DFT results

[r²SCAN] ordered Hf₀.₅Zr₀.₅O₂ (No. 4), Ag substituting for Zr (AgZr), ordered alloy: closest silver–oxygen distance, charge state 0 = 2.03 angstrom, displacement of Ag from the lattice site in charge state 0 = 0.26 angstrom
[HSE06] hafnon (hafnium silicate), Ag interstitial (Agᵢ) (remark: this charge state isn't settled): closest silver–oxygen distance, charge state -3 = 2.13 angstrom